DFT results

HSE06 predicts that a Ca-on-Hf substitution next to a Si-on-Hf substitution in monoclinic HfO<sub>2</sub> (remark: the host may rearrange around Ca_Hf–Si_Hf(+1); a lower state of Ca_Hf–Si_Hf(+1) may be missing; the host may rearrange around Ca_Hf(0)) has a binding energy of the complex for Ca<sub>Hf</sub><sup>×</sup> + Si<sub>Hf</sub><sup>•</sup> → (Ca<sub>Hf</sub>-Si<sub>Hf</sub>)<sup>•</sup> (isolated defects minus complex) of 1.27 eV.